Formula & Space group & Functional & Result \\
\hline
PtTeS & P31c & r2SCAN+D4 & formation energy -0.34 eV per atom \\
(20$\bar{1}$) As$_2$Ta surface & C2/m & r2SCAN+rVV10 & surface energy 1.42 J/m² \\